DFT results

| Compound | Symmetry | System | Functional | Strain energy Es [meV/atom] | Uniaxial stress (tension positive) [GPa] |
|---|---|---|---|---|---|
| CsKPtF6 | F-43m | +2% uniaxial strain along [111] | PBE | -0.060 | -0.074 |